Calculated properties

Formula & System & Theory & Remark & Result \\
\hline
amorphous HfO2 with 6.7 OH per nm² & reaction MoOCl4 → MoOCl4* (in which the surface's O-H bond parts), 1.19 nm² cell & rev-vdW-DF2//r²SCAN+rVV10 & r2SCAN+rVV10 missed its lab check on barriers; a structure isn't fully relaxed; includes a rearrangement of the surface; its electronic state is in doubt; one patch of a glass that a learned potential made; other bonds change too & Ea from the adsorbed state 1.61 eV \\
bare TiN(100) & reaction [C6H6N]* + Ru(cymene)(chd) → [C6H6N]Ru(cymene)* + chd (Ru(cymene)(chd) = (1,3-cyclohexadiene)(p-cymene)ruthenium) at a full inhibitor layer of aniline (bound by aniline → C6H6N* + ½ H2; 4.5 per nm²), less one molecule per cell,, 1.78 nm² cell, gas at 10 Pa & transition-state theory on r²SCAN+rVV10 & not checked against measurements; a spectator ligand has slipped on or left its metal; an unconfirmed saddle; with estimated vibrations & log10 of the reaction probability at 250 °C -23.5 \\
bare Ru(0001) surface & reaction Ru(tmm)(CO)3 → C7H5O3Ru* + H* (by C-H scission; Ru(tmm)(CO)3 = tricarbonyl(trimethylenemethane)ruthenium) at a full inhibitor layer of (3-aminopropyl)triethoxysilane (bound by APTES → SiC9H22NO3* + ½ H2; 1.3 per nm²), 1.57 nm² slab cell, gas phase at 10 Pa & transition-state theory on rev-vdW-DF2//r²SCAN+rVV10 & not checked against measurements; with estimated vibrations & activation energy for reaction out of the adsorbed state from the Arrhenius equation at 250 °C 0.42 eV; base-10 logarithm of the unimolecular rate constant from the adsorbed state in s⁻¹ at 250 °C 8.4; base-10 logarithm of the reverse rate coefficient in s⁻¹ at 250 °C 6.1; log10 of the reaction probability at 250 °C -5.7 \\
non-crystalline SiO2 with 4.1 surface OH groups per square nanometer & reaction O-H* + Ru(tmm)(CO)3 → O-Ru(CO)3(tmm·H)* (Ru(tmm)(CO)3 = tricarbonyl(trimethylenemethane)ruthenium) at a full inhibitor layer of benzoic acid (bound by PhCOOH + OH* → C7H5O2* + H2O; 3.4 per nm²), less one molecule per cell,, surface cell area 1.45 nm² & r²SCAN+rVV10 & not checked against measurements; one patch of a glass that a learned potential made; the slab has a lower form & ΔE‡ relative to the separated reactants 1.19 eV; Ea from the adsorbed state 2.01 eV; shift of the transition-state energy by the inhibitor, inhibited less uninhibited surface, each at its best site 1.02 eV; ΔE, separated reactants → adsorbed products 0.50 eV \\
bare W(110) surface & reaction C4H11Si* → C4H9* + H2Si* at a full inhibitor layer of butylsilane (bound by SiH3(nBu) → SiC4H11* + ½ H2; 4.7 per nm²), surface cell area 1.48 nm² & r²SCAN+rVV10 & - & Si–C separation at the saddle point for the bond that breaks 2.49 Å; lower bound on the saddle-point imaginary frequency 217 1/cm; ZPE contribution to the barrier height -0.07 eV \\
amorphous MoO3 with 4.1 OH per nm² (a model of molybdenum's native oxide) & reaction Ru(tmm)(CO)3 → Ru(tmm)(CO)2* + CO (Ru(tmm)(CO)3 = tricarbonyl(trimethylenemethane)ruthenium) at a full inhibitor layer of butanethiol (bound by BuSH + OH* → C4H9S* + H2O; 4.1 per nm²), 1.46 nm² cell, gas at 10 Pa & transition-state theory on optB88-vdW//r²SCAN+rVV10 & not checked against measurements; an unconfirmed saddle; one patch of a glass that a learned potential made; with estimated vibrations & base-10 logarithm of the unimolecular rate constant from the adsorbed state in s⁻¹ at 250 °C -11.6 \\
disordered RuO2 adlayer on Ru(0001) with surface OH coverage of 3.8 per nm² (model of native RuOx on Ru) & reaction O-H* + Mo(NtBu)2(NMe2)2 → O-Mo(NtBu)(NHtBu)(NMe2)2* (Mo(NtBu)2(NMe2)2 = bis(tert-butylimido)bis(dimethylamido)molybdenum), 1.57 nm² slab cell, gas phase at 10 Pa & transition-state theory on optB88-vdW//r²SCAN+rVV10 & r2SCAN+rVV10 missed its lab check on sticking probabilities; a structure isn't fully relaxed; includes a change of the surface's moments; its electronic state is in doubt; one patch of a glass that a learned potential made; with estimated vibrations & base-10 logarithm of the unimolecular rate constant from the adsorbed state in s⁻¹ at 250 °C 4.9 \\
silicon (100)-(2×1) surface in which every dimer carries one OH group and one hydrogen atom (OH always on the same side of the row) & tricarbonyl(2,3-dimethylbutadiene)ruthenium adsorbed, surface cell area 1.18 nm² & HSE06-D3(BJ)//r²SCAN+rVV10 & not checked against measurements & molecular adsorption energy (negative if bound) -0.73 eV \\
amorphous Al2O3 with 7.2 OH per nm² & reaction Mo(CO)6 → Mo(CO)5* + CO at a full inhibitor layer of trimethoxy(phenyl)silane (bound by SiPh(OMe)3 + H* → SiC8H11O2* + CH4O; 1.8 per nm²), 1.11 nm² cell, gas at 10 Pa & transition-state theory on ωB97M-V//r²SCAN+rVV10 & not checked against measurements; one patch of a glass that a learned potential made; the slab has a lower form; with estimated vibrations & log₁₀ of the net reaction rate per surface site (s⁻¹) at 150 °C, side reactions ignored -13.7; log₁₀ of the net reaction rate per surface site (s⁻¹) at 250 °C, side reactions ignored -11.0; log₁₀ of the net reaction rate per surface site (s⁻¹) at 350 °C, side reactions ignored -9.2 \\
bare Pt(111) surface & reaction Ru(tmm)(CO)3 → Ru(tmm)(CO)2* + CO* (Ru(tmm)(CO)3 = tricarbonyl(trimethylenemethane)ruthenium) at a full inhibitor layer of 3-hexyne (bound by hexyne → C6H9* + ½ H2; 3.0 per nm²), 1.67 nm² slab cell, gas phase at 10 Pa & transition-state theory on optB88-vdW//r²SCAN+rVV10 & not checked against measurements; a higher saddle may lie on the way; a surface atom is drawn up, over an unknown barrier; an unconfirmed saddle; the inhibitors move aside, over an unknown barrier; the product can fall back, so it assumes a further step that takes 1 s; with estimated vibrations & log₁₀ of the net reaction rate per surface site (s⁻¹) at 150 °C, side reactions ignored -27.2; log₁₀ of the net reaction rate per surface site (s⁻¹) at 250 °C, side reactions ignored -24.6; log₁₀ of the net reaction rate per surface site (s⁻¹) at 350 °C, side reactions ignored -22.8 \\
amorphous WO3 with 4.1 OH per nm² (a model of tungsten's native oxide) & H2O adsorbed on a full inhibitor layer of 3-hexyne (bound by hexyne + H* → C6H11*; 2.7 per nm²), 1.46 nm² cell & transition-state theory on HSE06-D3(BJ)//r²SCAN+rVV10 & r2SCAN+rVV10 missed its lab check on layers' densities and losses; one patch of a glass that a learned potential made & log10 of the first-order rate constant for molecular desorption in s⁻¹ at 150 °C 12.9 \\
hydroxylated wurtzite ZnO(0001) (5.6 bridging OH/nm²) & reaction C3H9OSi* + H* → C3H10OSi at a full inhibitor layer of (dimethylamino)trimethylsilane (bound by SiMe3(NMe2) + H* → SiC3H9* + C2H7N; 2.8 per nm²), surface cell area 1.44 nm² & transition-state theory on optB88-vdW//r²SCAN+rVV10 & r2SCAN+rVV10 missed its lab check on layers' densities and losses; the polar slab has an unscreened field & kB T² d ln k_des/dT for the gaseous product at 250 °C 1.56 eV; log10[k_des(product) (s⁻¹)] at 250 °C 3.2 \\
bare Cu(100) surface & reaction HfCp(NMe2)3 → Hf(C5H5)(NMe2)2* + NMe2* (HfCp(NMe2)3 = (cyclopentadienyl)tris(dimethylamido)hafnium), surface cell area 1.01 nm² & RPBE//r²SCAN+rVV10 & not checked against measurements & reaction energy to the adsorbed products relative to the separated reactants (annealed surface) 1.70 eV \\
bare cubic TaN(100), distorted & reaction HfCp2Cl2 → C10H9Cl2Hf* + H* (by C-H scission, with the H going to the surface's N; HfCp2Cl2 = dichlorobis(cyclopentadienyl)hafnium), 1.54 nm² cell & RPBE//r²SCAN+rVV10 & not checked against measurements; a structure isn't fully relaxed; its electronic state is in doubt; the ideal slab's distortion is peculiar to this cell & reaction energy to the adsorbed products relative to the separated reactants (annealed surface) 0.22 eV \\
Ge(100)-(2×1), with one H on each dimer atom & reaction Ge-H* + Hf(NMe2)4 → Ge-Hf(NMe2)3* + HNMe2 (Hf(NMe2)4 = tetrakis(dimethylamido)hafnium), 1.28 nm² cell & r²SCAN+rVV10 & - & r(Hf–Ge) for the bond formed, product structure 2.78 Å \\
hydroxylated monoclinic ZrO2 (-111) surface with a bridging OH density of 4.5 nm⁻² & tris(acetylacetonato)ruthenium adsorbed, surface cell area 1.33 nm² & optB88-vdW//r²SCAN+rVV10 & not checked against measurements; a lower, reacted state exists & molecular adsorption energy (negative if bound) -1.48 eV \\
hydroxylated (0001) surface of hexagonal La2O3 with 10.0 OH groups per nm² & MoCl5 adsorbed on a full inhibitor layer of butanethiol (bound by BuSH + OH* → C4H9S* + H2O; 5.8 per nm²), less one molecule per cell,, surface cell area 1.20 nm² & HSE06-D3(BJ)//r²SCAN+rVV10 & not checked against measurements; its electronic state is in doubt; the slab has a lower form; the surface has many forms, and lower ones may exist & molecular adsorption energy (negative if bound) -0.77 eV \\